At the optPBE-vdW level, ZrMg2SO3 in Cm shows an enthalpy of mixing ΔH_mix from the C2/m end members Mg2ZrO4 and Mg2ZrS4 of 57.26 meV per atom.